Calculated properties

Formula & Case & Method & Mo 4d contribution to the orbital occupied by the extra electron at the optimized anion geometry [%] & O 2p contribution to the orbital occupied by the extra electron at the optimized anion geometry [%] & Contribution from outside the free atoms' occupied shells to the extra electron's orbital in the optimised anion [%] & Excess-electron orbital RMS radius (optimised anion) [Å] \\
\hline
gaseous MoO2(NH2)(iPr-amd) & name: amido(N,N'-diisopropylacetamidinato)dioxomolybdenum & ωB97M-V//ωB97X-D3(BJ) & 64 & 19 & 5 & 1.6 \\